rev-vdW-DF2 predicts that Ir(CH2CHCH2)(CH2CHCH)(ads) → Ir(CH2CHCH2)(ads) + CH2CHCH(ads) on IrSi(011) with Si termination, axes b < a < c (remark: the barrier may be too low, as DFT didn't follow the whole path) has a stretched Ir-C bond length in the TS geometry (bond breaking) of 2.62 Å, an absolute value of the transition-state imaginary frequency, frozen slab of 74 cm^-1, a net Bader charge of the adsorbate at the transition state of -1.09 e and a ZPE correction to E_a,fwd of -0.05 eV. r2SCAN meta-GGA gives the (H_i–La_Hf) defect complex in monoclinic HfO2 (net magnetization 1 μB (q = +1), 0 μB (q = 0), metastable geometry for q = 0) (remark: one charge would lose its carrier to a band; the host also self-traps holes; such energies were too low in their lab check) a vertical valence-band-to-defect transition energy, initial charge +1 of 1.16 eV. ωB97X-D3(BJ) predicts that gaseous AuS⁺ (triplet, cation of: gold monosulfide) has an interatomic distance d(Au-S) of 2.189 Å. optB88-vdW//rev-vdW-DF2 predicts that the dissociation of adsorbed CH3C(CH2)OH into adsorbed CH3C(CH)OH and H on Rh(111) (remark: not checked against measurements) has a reaction energy for separately adsorbed reactants and products of -0.04 eV. HSEsol gives Al on Si's site in α-quartz SiO2 (P3221) (in its lowest form at each charge) (remark: the supercell may bias an open shell's anisotropy; not checked against measurements) a lowest eigenvalue of the elastic dipole tensor in charge state 0 (positive for lattice expansion) of -0.6 eV, a P_2 (q = 0), elastic dipole tensor eigenvalue with P_1 ≤ P_2 ≤ P_3 (positive for expansion) of 1.7 eV and a maximum eigenvalue of the elastic dipole tensor P_ij for q = 0 (positive = expansive) of 3.5 eV. LAK on r2SCAN geometries gives an O atom (bonded to 1 In, 1 Ga and 1 Zn; 3.91 Å from the defect) at interstitial H (charge +1; as a hydroxyl; nearest metals In at 2.6 Å, Zn at 2.7 Å, Zn at 2.7 Å, Zn at 2.7 Å and Ga at 3.3 Å) in amorphous InGaZnO4 with a low mass density of 5.24 g cm⁻³ (remark: such values missed their lab check; a learned potential made the glass) a ¹⁷O quadrupolar coupling constant C_Q of 3.35 MHz. harmonic transition-state theory on RPBE//rev-vdW-DF2 predicts that the reaction Ir(C2H4)2(acac)* + O* → Ir(CH3C(O)CC(CH3)O)(C2H4)2* + OH* on Ir(211) (acac: acetylacetonate) has a common logarithm of the rate constant of the forward reaction in s⁻¹ per site, at 200 °C and unit coverages of -1.1, a common logarithm of the rate constant of the forward reaction in s⁻¹ per site, at 300 °C and unit coverages of 1.3, a common logarithm of the rate constant of the forward reaction in s⁻¹ per site, at 400 °C and unit coverages of 3.1 and a log10 of the backward rate constant in site⁻¹ s⁻¹ at 300 °C and unit coverages of -9.5. ωB97M-V//ωB97X-D3(BJ) gives gaseous AlBr3(NHMe2) (name: tribromo(dimethylamine)aluminium) an energy change of the cation on relaxation from the neutral geometry of -0.68 eV. HSE06 on r2SCAN geometries predicts that an O atom (bonded to 2 In and 1 Ga; 3.88 Å from the defect) at an O vacancy holding one H (charge -1; as H on metal; the missing O was bonded to 1 In, 1 Ga and 1 Zn; nearest metals Ga at 1.4 Å, In at 1.8 Å, Zn at 2.2 Å, In at 3.2 Å and Zn at 3.3 Å) in amorphous 4:2:3 indium-gallium-zinc oxide (remark: such values missed their lab check; a learned potential made the glass; it may ionize in a larger cell; metals trap two of the electrons, and in HSE06 such forms are almost never as stable as charge +1; the sign means little, as η is near 1) has a ¹⁷O quadrupolar coupling constant C_Q of -4.16 MHz. HSE06 at r2SCAN's lattice predicts that Ge on In's site next to N on O's site in bixbyite In2O3 (Ia-3) (charge 0, C1 symmetry, local vibrational mode: the only one) (remark: its lab check passed, but had no case like this) has a harmonic vibrational frequency of 713 cm^-1. CCSD(T)//ωB97X-D3(BJ) predicts that the electron-induced cleavage of a free TaO2(OH) molecule into neutral TaO2, the OH⁺ fragment ion and 2 outgoing electrons (remark: not checked against measurements) has a thermodynamic threshold energy at 0 K of 17.84 eV. ωB97M-V//r2SCAN+rVV10 predicts that the reaction Hf* + 4 F* + 3 CH4(g) → Hf vacancy + HfF(CH3)3(g) + 3 HF(g) at a top Hf atom (originally bonded to 6 F) on HfF4(100) (1.52 nm² cell) (remark: r2SCAN+rVV10 missed its lab check on which materials etch) has an energy of the overall reaction per atom removed of 10.71 eV. optB88-vdW//rev-vdW-DF2 gives CH4 on Al/Co-terminated CoAl(110) (remark: the same calculation in rev-vdW-DF2 missed its lab check on binding energies) an adsorption free energy in the harmonic approximation at 200 °C and 10 Pa of 0.65 eV, an adsorption free energy in the harmonic approximation at 300 °C and 10 Pa of 0.80 eV and an adsorption free energy in the harmonic approximation at 400 °C and 10 Pa of 0.95 eV. r2SCAN+rVV10 gives HF-treated MoO3(010) (alpha phase, bare before treatment, 7.0 molecules adsorbed per nm²) (1.29 nm² supercell) (remark: a rebuilt layer, which a real surface needn't reach; the slab may be too thin) a pre-modification mean Bader charge of surface O that becomes bonded to 1 added H of -1.13 e, a mean net atomic charge (Bader) after modification, surface O with 1 added H neighbours of -1.17 e, a mean O–Mo back-bond length before modification, for back bonds that stay intact, surface O bonded to 1 of the added H of 1.940 Å and an average backbond length to Mo after the modification for surface O bound to 1 of the added H (intact backbonds only) of 1.927 Å. HSE06 hybrid DFT gives Pca2₁ HfO2 with 6.25% La on cation sites and 3.12% F on anion sites (relaxed lattice parameters and positions (zero stress), one Hf30La2O62F2 SQS, no configurational averaging) (remark: not checked against measurements) a computed energy gap (counting any defect levels) of 6.1 eV. CCSD(T)//ωB97X-D3(BJ) predicts that the gas-phase ion-pair formation e⁻ + AlMe2(NMe3) → AlMe(NMe3)⁺ + CH3⁻ + e⁻ (remark: not checked against measurements) has a thermodynamic threshold energy at 0 K of 8.28 eV. r2SCAN + one-dimensional multiphonon theory with HSE06 coupling gives Ti on Si's site in diamond cubic Si (Fd-3m) (net spin 0 μB at charge 0 and 1 μB at charge -1) (remark: one charge would lose its carrier to a band; other routes probably dominate; such values missed their lab check badly, and real capture can be far faster) a σ_n(T = 300 K) for direct multiphonon capture of an electron at a defect of charge 0 of 1e-17 cm². r2SCAN meta-GGA gives an O vacancy (charge +1; the missing O was bonded to 4 Zn; nearest metals Zn at 1.9 Å, Zn at 2.0 Å, Zn at 2.3 Å, Zn at 2.5 Å and Zn at 2.6 Å) in amorphous In-Ga-Zn oxide (In:Ga:Zn = 1:3:6) (remark: not checked against measurements; a learned potential made the glass; it may ionize in a larger cell; this form is never the stable one in HSE06) a standard deviation of the complete electron paramagnetic resonance line shape from hyperfine coupling to indium, gallium and hydrogen nuclei of 26.9 mT, an RMS field spread σ_B of the whole In, Ga and H EPR hyperfine pattern about its center of gravity (largest single-nucleus contribution excluded) of 18.3 mT and a spin participation ratio (as a fraction of a cell of about 150 atoms) of 0.109. r2SCAN+rVV10 predicts that polar orthorhombic (Pca21) ZrO2 with La on 3.12% of the cation sites and Nb on 3.12% of the cation sites (stress-free, one quasi-random Zr30LaNbO64 cell) has an average effective coordination number of La of 6.8, a mean bond length of lanthanum atoms of 2.369 Å, an average effective coordination number of Zr of 6.7, a mean bond length of zirconium atoms of 2.147 Å, an average effective coordination number of Nb of 6.4 and a mean bond length of niobium atoms of 2.044 Å. transition-state theory on rev-vdW-DF2//r2SCAN+rVV10 gives the reaction [C2H3O2]* + Ru(EtCp)(dmpd) → dmpd* + [C2H3O2]Ru(EtCp)* (Ru(EtCp)(dmpd) = (2,4-dimethylpentadienyl)(ethylcyclopentadienyl)ruthenium) at a full inhibitor layer of acetic acid (bound by AcOH → C2H3O2* + ½ H2; 5.6 per nm²), less one molecule per cell, on clean TiN(100) (1.78 nm² supercell, gas pressure 10 Pa) (remark: not checked against measurements; from a constrained structure, not a true saddle; the final products' energy is unknown; with estimated vibrations) a log₁₀ of the net reaction rate per surface site (s⁻¹) at 150 °C, side reactions ignored of -44.4, a log₁₀ of the net reaction rate per surface site (s⁻¹) at 250 °C, side reactions ignored of -36.2 and a log₁₀ of the net reaction rate per surface site (s⁻¹) at 350 °C, side reactions ignored of -30.6. r2SCAN+rVV10 predicts that SiCl4 adsorbed on Ge(111)-(1×1)-Cl with monolayer Cl termination of the top Ge atoms (associative (non-dissociative) adsorption at 0.80 nm⁻²) has a net QTAIM charge of the adsorbate of 0.01 e and an adsorption-induced change in vacuum level, ΔE_vac of 0.00 eV. optB88-vdW on rev-vdW-DF2 geometries gives an ordered monolayer of the thiol C4H10S (R-SH → RS* + ½ H2, R = butyl) on bare Mo(110) (4.77 molecules per nm², 1 per cell) (remark: this kind of calculation missed its lab check; such changes were mostly too negative; noisy by about 0.05 eV) a work function difference (coated minus uncoated) of -2.21 eV. r2SCAN-D4//ωB97X-D3(BJ) predicts that gaseous CH2SH (name: sulfanylmethyl radical) (remark: not checked against measurements) has a vertical ionization potential of 7.80 eV and a VDE (anion) of 1.12 eV. DFT (PBEsol) gives the point defect Zn_Al in corundum (Al2O3) (net charge -1 e) a separation between the zinc atom and each of its 3 nearest oxygen atoms of 1.94 Å, a spring constant along the Zn–O axis for each of the 3 nearest O atoms of 7.7 eV/Å², an interatomic distance r between Zn and its 4th–6th closest O atoms of 2.19 Å and a Zn–O stretching force constant for the 4th to 6th nearest O atoms of 1.0 eV/Å².